Simulation summary

Crystal & Symmetry & Theory & Remark & Result \\
\hline
SrSnV$_2$O$_8$ & P$\bar{3}$m1 & optB88-vdW & doubtful: the cell's symmetry or starting geometry may have kept it from a lower structure & calculated band-gap energy 3.16 eV \\
HgHfN$_2$ & P3m1 & PBEsol & without LO-TO splitting & top zone-centre optical mode 659 cm-1 \\
CsNa$_2$VSe$_4$ & I$\bar{4}$2m & DD-PBE0 & - & calculated E$_g$^dir 2.245 eV \\
InSbTe$_2$ & Imma & PBEsol & - & mean atomic volume 30.2 Å³ per atom \\